Within rev-vdW-DF2, Ru(0001) with adsorbed cyclo-C(CHC)CCCHCHCH is found to have a shortest C–Ru bond length between adsorbate and surface of 1.96 Å and a max. C-C bond length (adsorbate) of 1.45 Å.